DFT results

## CuAuSiTe3 in P21, monoclinic, temperature: 600, bands: hse06, carriers: electrons, doping: 19
AMSET without the carriers' screening of phonons (r2SCAN's bands fitted to HSE06's, with spin-orbit coupling) results
polar optical phonon (POP) fraction of intrinsic electron scattering at 600 K: 68 %
Fröhlich scattering rate for electrons in the pristine material at 600 K: 36.6 per ps
Seebeck coefficient calculated with AMSET at 600 K and an electron concentration of 10¹⁹ cm⁻³: -344 uV/K

## Sc4C3 in I-43d, cubic
AMSET without the carriers' screening of phonons (r2SCAN's bands fitted to HSE06's, with spin-orbit coupling) results
polar optical phonon (POP) fraction of intrinsic electron scattering at 600 K: 92 %
ratio of the maximum n-type power factor along the best axis to the worst-axis power factor at the same carrier concentration (AMSET, 600 K): 1.0
(S²σ)_max along the best-performing axis (n-type, T = 600 K, AMSET): 17.4 μW/(cm K²)
σ (AMSET, ne = 10¹⁹ cm⁻³, T = 600 K): 49 S/cm
μn from AMSET at 600 K and 10¹⁹ electrons/cm³: 30 cm2/V·s

## CuSbTeSe in Pnma, temperature: 600, bands: hse06, carriers: electrons, doping: 19
AMSET without the carriers' screening of phonons (r2SCAN's bands fitted to HSE06's, with spin-orbit coupling) results
polar optical phonon (POP) fraction of intrinsic electron scattering at 600 K: 81 %
Fröhlich scattering rate for electrons in the pristine material at 600 K: 120.0 per ps
Seebeck coefficient calculated with AMSET at 600 K and an electron concentration of 10¹⁹ cm⁻³: -449 uV/K

## BiInTe in Pnma, orthorhombic, temperature: 600, bands: hse06, carriers: electrons, doping: 19
AMSET without the carriers' screening of phonons (r2SCAN's bands fitted to HSE06's, with spin-orbit coupling) results
polar optical phonon (POP) fraction of intrinsic electron scattering at 600 K: 89 %
Fröhlich scattering rate for electrons in the pristine material at 600 K: 37.5 per ps
σ (AMSET, ne = 10¹⁹ cm⁻³, T = 600 K): 244 S/cm
Seebeck coefficient calculated with AMSET at 600 K and an electron concentration of 10¹⁹ cm⁻³: -217 uV/K

## KInSb4 in C2, temperature: 600, bands: hse06, carriers: electrons, doping: 19
AMSET without the carriers' screening of phonons (r2SCAN's bands fitted to HSE06's, with spin-orbit coupling) results
polar optical phonon (POP) fraction of intrinsic electron scattering at 600 K: 83 %
Fröhlich scattering rate for electrons in the pristine material at 600 K: 63.0 per ps
σ (AMSET, ne = 10¹⁹ cm⁻³, T = 600 K): 63 S/cm
Seebeck coefficient calculated with AMSET at 600 K and an electron concentration of 10¹⁹ cm⁻³: -434 uV/K

## SnGeTe2 in P63mc
AMSET without the carriers' screening of phonons (r2SCAN's bands fitted to HSE06's, with spin-orbit coupling) results
polar optical phonon (POP) fraction of intrinsic electron scattering at 600 K: 77 %
ratio of the maximum n-type power factor along the best axis to the worst-axis power factor at the same carrier concentration (AMSET, 600 K): 5.6
(S²σ)_max along the best-performing axis (n-type, T = 600 K, AMSET): 61.8 μW/(cm K²)
σ (AMSET, ne = 10¹⁹ cm⁻³, T = 600 K): 114 S/cm
μn from AMSET at 600 K and 10¹⁹ electrons/cm³: 68 cm2/V·s

## palladium dibromide (PdBr2) in Pnma, orthorhombic
AMSET without the carriers' screening of phonons (r2SCAN's bands fitted to HSE06's, with spin-orbit coupling) results
polar optical phonon (POP) fraction of intrinsic electron scattering at 600 K: 89 %
ratio of the maximum n-type power factor along the best axis to the worst-axis power factor at the same carrier concentration (AMSET, 600 K): 8.0
(S²σ)_max along the best-performing axis (n-type, T = 600 K, AMSET): 28.1 μW/(cm K²)
σ (AMSET, ne = 10¹⁹ cm⁻³, T = 600 K): 34 S/cm
μn from AMSET at 600 K and 10¹⁹ electrons/cm³: 21 cm2/V·s

## Cu2SiTe2Se in Cmc21, orthorhombic
AMSET without the carriers' screening of phonons (r2SCAN's bands fitted to HSE06's, with spin-orbit coupling) results
polar optical phonon (POP) fraction of intrinsic electron scattering at 600 K: 61 %
ratio of the maximum n-type power factor along the best axis to the worst-axis power factor at the same carrier concentration (AMSET, 600 K): 1.7
(S²σ)_max along the best-performing axis (n-type, T = 600 K, AMSET): 25.8 μW/(cm K²)
σ (AMSET, ne = 10¹⁹ cm⁻³, T = 600 K): 73 S/cm
μn from AMSET at 600 K and 10¹⁹ electrons/cm³: 46 cm2/V·s

## Cd2ZnAsI3 in Pm
AMSET without the carriers' screening of phonons (r2SCAN's bands fitted to HSE06's, with spin-orbit coupling) results
polar optical phonon (POP) fraction of intrinsic electron scattering at 600 K: 96 %
ratio of the maximum n-type power factor along the best axis to the worst-axis power factor at the same carrier concentration (AMSET, 600 K): 1.3
(S²σ)_max along the best-performing axis (n-type, T = 600 K, AMSET): 2.8 μW/(cm K²)
σ (AMSET, ne = 10¹⁹ cm⁻³, T = 600 K): 67 S/cm
μn from AMSET at 600 K and 10¹⁹ electrons/cm³: 42 cm2/V·s

## stannite Cu2HgSiTe4 in I-42m, tetragonal, temperature: 600, bands: hse06, carriers: electrons, doping: 19
AMSET without the carriers' screening of phonons (r2SCAN's bands fitted to HSE06's, with spin-orbit coupling) results
polar optical phonon (POP) fraction of intrinsic electron scattering at 600 K: 85 %
Fröhlich scattering rate for electrons in the pristine material at 600 K: 34.1 per ps
σ (AMSET, ne = 10¹⁹ cm⁻³, T = 600 K): 295 S/cm
Seebeck coefficient calculated with AMSET at 600 K and an electron concentration of 10¹⁹ cm⁻³: -257 uV/K

## β-PtO2 in Pnnm, temperature: 600, bands: hse06, carriers: electrons, doping: 21
AMSET (r2SCAN's bands fitted to HSE06's, with spin-orbit coupling) results
polar optical phonon (POP) fraction of intrinsic electron scattering at 600 K: 28 %
Fröhlich scattering rate for electrons in the pristine material at 600 K: 22.5 per ps
AMSET-predicted electronic conductivity at 10²¹ electrons/cm³ and 600 K: 1958 S/cm
AMSET n-type Seebeck coefficient at 10²¹ cm⁻³ and 600 K: -231 uV/K

## Ag3InGa2Se6 in I-4, tetragonal
AMSET without the carriers' screening of phonons (r2SCAN's bands fitted to HSE06's, with spin-orbit coupling) results
polar optical phonon (POP) fraction of intrinsic electron scattering at 600 K: 92 %
ratio of the maximum n-type power factor along the best axis to the worst-axis power factor at the same carrier concentration (AMSET, 600 K): 1.0
(S²σ)_max along the best-performing axis (n-type, T = 600 K, AMSET): 5.4 μW/(cm K²)
σ (AMSET, ne = 10¹⁹ cm⁻³, T = 600 K): 262 S/cm
μn from AMSET at 600 K and 10¹⁹ electrons/cm³: 163 cm2/V·s